Q: What does RPA@r²SCAN give for tetragonal V2Pt3 [I4/mmm, tetragonal]?
A: The enthalpy of formation is -0.6 eV atom⁻¹.

Task: estimate the rev-vdW-DF2 result for hexagonal YNiPb [P63/mmc, hexagonal].
Answer: enthalpy of formation -0.4 eV atom⁻¹

Task: estimate the DFT (r2SCAN) result for hexagonal CrB [P63/mmc, hexagonal].
Answer: enthalpy of formation 0.3 eV atom⁻¹
When CrB (Cmcm) is measured, the formation enthalpy is -75.31 kJ/mol (298 K).

Task: estimate the DFT (PBEsol) result for triclinic Li4H16PN3C4O12 [P1, triclinic] (remark: doubtful: it includes the strain energy of another functional's geometry).
Answer: enthalpy of formation -0.8 eV atom⁻¹

Task: estimate the DFT (PBEsol) result for monoclinic GaAl5P4Sb2 [Cm, monoclinic].
Answer: enthalpy of formation -0.4 eV atom⁻¹

Q: What does RPA@r²SCAN give for cubic HfTa3 [Fm-3m, cubic] (remark: doubtful: it includes the strain energy of another functional's geometry)?
A: The enthalpy of formation is 0.1 eV atom⁻¹.

Task: estimate the DFT (r2SCAN) result for tetragonal ScHfP [P4/nmm, tetragonal].
Answer: enthalpy of formation -1.0 eV atom⁻¹

Q: What does DFT (PBEsol) give for Ba3OsSb2O6 [P-3m1]?
A: The enthalpy of formation is -1.6 eV atom⁻¹.

Task: estimate the r²SCAN+D3(BJ) result for monoclinic Hf4Se5S3 [Pm, monoclinic].
Answer: enthalpy of formation -1.7 eV atom⁻¹

Q: What does DFT (r2SCAN) give for orthorhombic CdHg3S3Se [Amm2, orthorhombic] (remark: doubtful)?
A: The enthalpy of formation is -0.3 eV atom⁻¹.

Task: estimate the PET-OMat-S (machine-learned potential) result for rhombohedral MnPd2Al4 [R-3m, rhombohedral].
Answer: enthalpy of formation -0.6 eV atom⁻¹

Task: estimate the vdW-DF2 result for Cd6SSeTe4 [P-3m1].
Answer: enthalpy of formation -0.3 eV atom⁻¹